| Compound | Symmetry | System | Functional | Remark | Result | measured |
|---|---|---|---|---|---|---|
| O6V2Zn(110) slab | #38 | 3.7 Å film | vdW-DF-cx | doubtful: it includes the strain energy of another functional's geometry | surface energy γ 0.39 J/m^2 | - |
| CdGa2O6Si | #164 | neutral antisite Cd on the Ga sublattice, 40-atom cell | r2SCAN | - | largest atomic spin magnetic moment 0.227 μ_B | - |
| Al3RhRu2(10-10) slab | #164 | 18.2 Å film | r2SCAN | - | mean NN distance 2.547 Å; height difference between the highest and lowest nuclei in the film 16.90 Å; min. internuclear distance 2.485 Å | - |
| BaGe2Ni3 | #194 | neutral Ni vacancy (12-fold site), 36-atom cell, from the pure elements | r2SCAN+rVV10 | - | ΔEf 0.84 eV | - |
| Ag4Ge5Si3Zr4 | #107 | - | PET-OMAD-S (machine-learned potential) | - | transverse elastic wave velocity in the polycrystal 2.934 km s⁻¹; Debye characteristic temperature from elastic data 376.7 K | - |
| C7Hf5Ti2 | #12 | neutral Hf vacancy (site 1 of 3), 42-atom cell | r2SCAN+D3(BJ)-ATM+SOC | - | DOS within ~0.4 eV of EF 0.245 states/eV per atom | - |
| chalcopyrite As2SnZn | - | - | HSE06 | - | calculated largest energy gap near the Fermi level 0.665 eV; calculated occupied-unoccupied gap 0.665 eV | band gap 0.73 eV (chalcopyrite, 300 K) |
| Al2Y | #141 | - | r2SCAN | - | volume per atom 20.2 Å³ per atom | - |